Simulation summary

formula & case & method & remark & ΔE relative to wurtzite [meV per formula unit] \\
\hline
16.7 cation% In-doped layered hexagonal AlN (buckling suppressed, dopants filling complete columns parallel to c) & fully relaxed Al$_{40}$In$_8$N$_{48}$ supercell & HSE06 on r2SCAN+rVV10 geometries & not checked against measurements & 329.3 \\
rock salt AlN with Zn on 25% of the cation sites and Si on 25% of the cation sites & stress-free, one quasi-random Al24Zn12Si12N48 cell & PBEsol & the same calculation in r2SCAN+rVV10 missed its lab check & 468.9 \\
layered hexagonal AlN co-doped with 33.3 cat% Zn and 16.7 cat% Ta, held flat & zero pressure, one Al$_{24}$Zn$_{16}$Ta$_8$N$_{48}$ SQS & r²SCAN & not checked against measurements & 135.7 \\
B1-phase GaN with Sc occupying 50% of cation sites & zero pressure, one Ga$_{24}$Sc$_{24}$N$_{48}$ SQS & r²SCAN & the same calculation in r2SCAN+rVV10 missed its lab check & 124.8 \\
planar-constrained hexagonal h-Ga$_{0.75}$Sc$_{0.25}$N with 12.5% of the cations replaced by Y & zero pressure, one Ga$_{30}$Sc$_{12}$Y$_6$N$_{48}$ SQS & r²SCAN & not checked against measurements & 197.9 \\
B1-phase AlN with B occupying 8.33% of cation sites & zero pressure, one Al$_{44}$B$_4$N$_{48}$ SQS & PBEsol & the same calculation in r2SCAN+rVV10 missed its lab check & 291.4 \\
layered hexagonal AlN co-doped with 25 cat% Mg and 8.33 cat% Mo, held flat & zero pressure, one Al$_{32}$Mg$_{12}$Mo$_4$N$_{48}$ SQS & PBEsol & not checked against measurements; a structure wasn't relaxed in its final electronic state; a structure has almost no gap, so the k-mesh may be too coarse; sensitive to the k-mesh or electronic state & 68.1 \\
layered hexagonal AlN co-doped with 16.7 cat% Zn and 16.7 cat% Si, held flat & zero pressure, one Al$_{32}$Zn$_8$Si$_8$N$_{48}$ SQS & r²SCAN & not checked against measurements & 342.3 \\
layered hexagonal GaN co-doped with 8.33 cat% Sr and 8.33 cat% Zr, held flat & zero pressure, one Ga$_{40}$Sr$_4$Zr$_4$N$_{48}$ SQS & r2SCAN+rVV10 & not checked against measurements & 383.0 \\
B-substituted AlN in the zinc blende structure, with a B cation site fraction of 25% & zero pressure, one Al$_{36}$B$_{12}$N$_{48}$ SQS & PBEsol & not checked against measurements & 41.3 \\
B1-phase AlN with Y occupying 8.33% of cation sites & zero pressure, one Al$_{44}$Y$_4$N$_{48}$ SQS & LDA & the same calculation in r2SCAN+rVV10 missed its lab check & 232.9 \\
B3-type GaN with cation-site occupancies of 25% Mg and 12.5% Nb & zero pressure, one Ga$_{30}$Mg$_{12}$Nb$_6$N$_{48}$ SQS & r2SCAN+rVV10 & not checked against measurements & 59.6 \\
B1-phase GaN with Sc occupying 25% of cation sites & zero pressure, one Ga$_{36}$Sc$_{12}$N$_{48}$ SQS & r²SCAN & the same calculation in r2SCAN+rVV10 missed its lab check & 493.4 \\
Mg-substituted ZnO in the zinc blende structure, with a Mg cation site fraction of 50% & zero pressure, one Zn$_{24}$Mg$_{24}$O$_{48}$ SQS & r2SCAN+rVV10 & not checked against measurements & 30.5 \\
B1-phase ZnO with Sr occupying 16.7% of cation sites & zero pressure, one Zn$_{40}$Sr$_8$O$_{48}$ SQS & PBEsol & the same calculation in r2SCAN+rVV10 missed its lab check & 173.0 \\
layered-hexagonal GaN (constrained flat) with O at a 12.5% anion-site fraction and cation vacancies at a 4.17% cation-site fraction for charge balance & fully relaxed Ga$_{46}$N$_{42}$O$_6$ supercell & PBEsol & not checked against measurements & 409.0 \\
Mg/Nb co-doped rocksalt GaN with 16.7% Mg and 8.33% Nb on the cation sites & zero pressure, one Ga$_{36}$Mg$_8$Nb$_4$N$_{48}$ SQS & PBEsol & the same calculation in r2SCAN+rVV10 missed its lab check & 516.1 \\
AlN in the sodium chloride structure with Be occupying 2.08% of the cation positions and O occupying 2.08% of the anion positions & zero pressure, one Al$_{47}$BeN$_{47}$O SQS & LDA & the same calculation in r2SCAN+rVV10 missed its lab check & 199.1 \\
zinc blende AlN with Sc on 41.7% of the cation sites & stress-free, one quasi-random Al28Sc20N48 cell & LDA & not checked against measurements & 119.2 \\
layered hexagonal (held flat) AlN with La on 16.7% of the cation sites, with the dopants filling adjacent basal planes in turn & stress-free, Al40La8N48 cell & r²SCAN & not checked against measurements & 391.6 \\
planar-constrained hexagonal h-Al$_{0.75}$Sc$_{0.25}$N with 2.08% of the cations replaced by La & zero pressure, one Al$_{35}$Sc$_{12}$LaN$_{48}$ SQS & HSE06 on r2SCAN+rVV10 geometries & not checked against measurements & 137.7 \\
Mg/Ti co-doped rocksalt Al$_{0.67}$Sc$_{0.33}$N with 2.08% Mg and 2.08% Ti on the cation sites & zero pressure, one Al$_{30}$Sc$_{16}$TiMgN$_{48}$ SQS & LDA & the same calculation in r2SCAN+rVV10 missed its lab check & -11.3 \\
layered hexagonal (held flat) GaN with In on 50% of the cation sites & stress-free, one quasi-random Ga24In24N48 cell & PBEsol & not checked against measurements & 364.3 \\
layered hexagonal phase of AlN with silicon on 18.8% of the cation sites and a compensating cation-vacancy concentration of 6.25% of those sites, constrained to stay flat & zero pressure, one Al$_{36}$Si$_9$N$_{48}$ SQS & r²SCAN & not checked against measurements & 241.5 \\
zinc blende Al0.75Sc0.25N with Mg on 2.08% of the cation sites and O on 2.08% of the anion sites & stress-free, one quasi-random Al35Sc12MgN47O cell & LDA & not checked against measurements & 99.2 \\
zinc blende GaN & relaxed lattice, no epitaxial constraint & LDA & not checked against measurements & 10.8 \\
Er-substituted AlN in the zinc blende structure, with an Er cation site fraction of 50% & zero pressure, one Al$_{24}$Er$_{24}$N$_{48}$ SQS & r²SCAN & not checked against measurements & 152.5 \\
layered hexagonal Al$_{0.75}$Sc$_{0.25}$N (layers constrained to be planar) doped with 12.5% Mg on the cation sublattice and charge-compensated by 4.17% vacancies on the N sublattice & zero pressure, one Al$_{30}$Sc$_{12}$Mg$_6$N$_{46}$ SQS & LDA & not checked against measurements & 5.2 \\
layered hexagonal (held flat) Al0.67Sc0.33N with La on 8.33% of the cation sites & stress-free, one quasi-random Al28Sc16La4N48 cell & r2SCAN+rVV10 & not checked against measurements & 150.2 \\
layered hexagonal AlN co-doped with 16.7 cat% Mg and 8.33 cat% V, held flat & zero pressure, one Al$_{36}$Mg$_8$V$_4$N$_{48}$ SQS & r²SCAN & not checked against measurements & 148.4 \\
Gd-substituted Al$_{0.67}$Sc$_{0.33}$N in the zinc blende structure, with a Gd cation site fraction of 2.08% & zero pressure, one Al$_{31}$Sc$_{16}$GdN$_{48}$ SQS & HSE06 on r2SCAN+rVV10 geometries & not checked against measurements & 115.0 \\
rock salt Al0.83Sc0.17N with Ga on 50% of the cation sites & stress-free, one quasi-random Ga24Al16Sc8N48 cell & r2SCAN+rVV10 & this method missed its lab check & 465.0 \\